Simulation summary

Compound & Symmetry & Functional & Bulk modulus B_0 [GPa] \\
\hline
Sn2GeF6 & P-1 & r2SCAN & 15 \\
orthorhombic TiVB₂ & Amm2 & r2SCAN & 247 \\
tetragonal Y₄CoCu₃ & P4/mmm & r2SCAN & 74 \\
monoclinic Y₃RuSi₃ & C2/m & r2SCAN & 103 \\